Calculated properties

r²SCAN with spin–orbit coupling run on Cu2MgSe2 [R-3m] (remark: The undoped crystal's own electrons and holes change the coefficient by 10 μV/K or more up to 10¹⁸ per cm³ at 600 K and up to 10¹⁹ at 900 K, and the second set's often at heavier doping and lower temperature too. Those values, of which some even have their sign reversed, hang on the gap, and on giving electrons and holes the same relaxation time. r2SCAN usually makes a gap too narrow. HSE06 gives these bands a gap of 1.27 eV) finished: ni at 600 K = 3e+16 cm^-3, ni at 900 K = 6.1e+17 cm^-3